Computed values

Formula	Symmetry	Theory	Result
almandine (Fe3Al2Si3O12)	-	r2SCAN+U	calculated least direct gap 3.19 eV
tetragonal CuHg2AlS4	I-4	r2SCAN	density 5.90 g/cm³; energy above competing phases 16 meV/atom; cohesive energy 3.12 eV/atom